First-principles data

N_{O} (site 2 of 4) in MgAl2O4 (R3m) (1 in 16) was studied in PBE+D4, where its calculated largest energy gap near the Fermi level equals 3.135 eV and its calculated energy separation between the highest filled and lowest empty states equals 0.000 eV.

P_{S} (site 4 of 7) in W2Mo2S7Se (P3m1) (4.76% P) was studied in r2SCAN+D3(BJ) (remark: doubtful), where its calculated largest energy gap near the Fermi level equals 0.281 eV.

Within HSE06@PBE, Cd3SSe2 (Cm) is found to have a calculated largest energy gap near the Fermi level of 1.565 eV and a calculated energy separation between the highest filled and lowest empty states of 1.565 eV.

Within HSEsol, ordered Bi2Se1.5Te1.5 (Cm) is found to have a calculated largest energy gap near the Fermi level of 0.578 eV and a calculated energy separation between the highest filled and lowest empty states of 0.578 eV.

Within DFT (PBEsol), Ga_{Mn} in CsRbMnF6 (F-43m) (1 in 4) is found to have a calculated largest energy gap near the Fermi level of 2.237 eV and a calculated energy separation between the highest filled and lowest empty states of 0.000 eV.

Within PBE+D3(BJ), W2Mo2S5Se3 (Cm) is found to have a calculated largest energy gap near the Fermi level of 0.827 eV and a calculated energy separation between the highest filled and lowest empty states of 0.827 eV.

Within PBE0@PBE, N_{O} (6-fold site) in La2O3 (P-3m1) (under -1% of biaxial strain in the (0001) plane, 1 in 18) (remark: doubtful) is found to have a calculated largest energy gap near the Fermi level of 2.591 eV. In experiments on undoped La2O3 (P-3m1), the band gap is 6.0 eV.

Within DFT (PBE), a two-dimensional crystal of WS2 is found to have a calculated largest energy gap near the Fermi level of 2.005 eV and a calculated energy separation between the highest filled and lowest empty states of 2.005 eV.

LaYTa2O8 (P2) was studied in HSE06@PBE, where its calculated largest energy gap near the Fermi level equals 5.855 eV and its calculated energy separation between the highest filled and lowest empty states equals 5.855 eV.

Within BLYP, Ga_{Ge} (site 3 of 5) in ordered Ge0.3125Si0.6875 (Pm) (1 in 10) is found to have a calculated largest energy gap near the Fermi level of 0.317 eV and a calculated energy separation between the highest filled and lowest empty states of 0.000 eV.

A neutral P vacancy (next to 1 Al and 3 In) in In2Al2P3As (Cm) (under +0.5% of biaxial strain in the (001) plane (on the ordered crystal's own axes), 48-atom cell) was studied in DFT (PBEsol), where its calculated largest energy gap near the Fermi level equals 0.754 eV and its calculated energy separation between the highest filled and lowest empty states equals 0.000 eV.

P substituting for As in zinc-blende InAs (F-43m) (1 in 16) was studied in B3LYP, where its calculated largest energy gap near the Fermi level equals 0.790 eV and its calculated energy separation between the highest filled and lowest empty states equals 0.790 eV. Experimentally, undoped InAs (F-43m) has a band gap of 0.35 eV (300 K).

Within PBE+D3(BJ), brownmillerite Sr2In2O5 (Ima2) is found to have a calculated largest energy gap near the Fermi level of 1.077 eV and a calculated energy separation between the highest filled and lowest empty states of 1.077 eV.

Within LDA+U, P substituting for Se (site 5 of 6) in Mg3Cd2ZnSe6 (Cm) (8.33% P) is found to have a calculated largest energy gap near the Fermi level of 1.282 eV and a calculated energy separation between the highest filled and lowest empty states of 0.000 eV.

delafossite CuAlO2 (R-3m) was studied in DFT (PBE), where its calculated largest energy gap near the Fermi level equals 1.807 eV and its calculated energy separation between the highest filled and lowest empty states equals 1.807 eV.

Sb_{Sn} in Mg2SnGeO6 (R3) (1 in 4) was studied in HSE06 hybrid DFT, where its calculated largest energy gap near the Fermi level equals 2.330 eV, its calculated energy separation between the highest filled and lowest empty states equals 0.586 eV, its net spin magnetization integrated over the cell equals 0.988 μB and its largest single-site spin moment (m_max) equals 0.248 μB.